Computed values

Within r2SCAN with HSE06 band edges, the a-ZrO2–largely disordered Tl3Ag interface (remark: a learned potential made the glass; doubtful) is found to have a p-type barrier height of 4.139 eV. the a-HfO2–IrRu interface was studied in r2SCAN with HSE06 band edges (remark: a learned potential made the glass; doubtful), where its p-type barrier height equals 3.40 eV. Within r2SCAN with hybrid band edges, amorphous Ga0.9Mg0.1O1.45 on 4H-SiC (remark: a learned potential made the glass) is found to have a valence band offset (barrier for holes) of 2.507 eV. the a-ZrO2–largely disordered Ni3Ba interface, interfacial oxygen 4.5 nm⁻² was studied in r2SCAN with HSE06 band edges (remark: a learned potential made the glass; doubtful), where its p-type barrier height equals 4.161 eV. the a-Al2O3–crystalline Mo3TiC4 interface, interfacial oxygen 4.5 nm⁻² was studied in r2SCAN with HSE06 band edges (remark: a learned potential made the glass; doubtful), where its p-type barrier height equals 3.899 eV. an a-GaLaO3 gate dielectric on GaN was studied in r2SCAN with hybrid band edges (remark: a learned potential made the glass), where its valence band offset (barrier for holes) equals 0.878 eV. an a-Ta0.7Er0.3O2.2 gate dielectric on 4H-SiC was studied in r2SCAN with hybrid band edges (remark: a learned potential made the glass; 4f levels left out), where its valence band offset (barrier for holes) equals 2.171 eV. the a-ZrO2–CoRh interface was studied in r2SCAN with HSE06 band edges (remark: a learned potential made the glass; doubtful), where its p-type barrier height equals 3.233 eV. Within r2SCAN with HSE06 band edges, RuW on amorphous ZrO2 (remark: a learned potential made the glass; doubtful) is found to have a p-type barrier height of 3.722 eV. crystalline Ti3ZrC4 on amorphous HfO2 with 4.5 O/nm² between them was studied in r2SCAN with HSE06 band edges (remark: a learned potential made the glass; doubtful), where its p-type barrier height equals 4.281 eV. the a-ZrO2–Sr3Co interface was studied in r2SCAN with HSE06 band edges (remark: a learned potential made the glass; doubtful), where its p-type barrier height equals 4.37 eV. an a-AlSmO3 gate dielectric on 4H-SiC was studied in r2SCAN with hybrid band edges (remark: a learned potential made the glass; 4f levels left out), where its valence band offset (barrier for holes) equals 2.36 eV. Within r2SCAN with HSE06 band edges, the a-Al2O3–crystalline IrRu interface, interfacial oxygen 2 nm⁻² (remark: a learned potential made the glass; doubtful) is found to have a p-type barrier height of 3.131 eV. the a-ZrO2–AlSn interface was studied in r2SCAN with HSE06 band edges (remark: a learned potential made the glass; doubtful), where its p-type barrier height equals 4.188 eV. the a-ZrO2–crystalline Os3Pd interface was studied in r2SCAN with HSE06 band edges (remark: a learned potential made the glass; doubtful), where its p-type barrier height equals 3.22 eV. Within r2SCAN with hybrid band edges, amorphous Ta0.7Hf0.3O2.35 on 4H-SiC (remark: a learned potential made the glass) is found to have a valence band offset (barrier for holes) of 2.095 eV.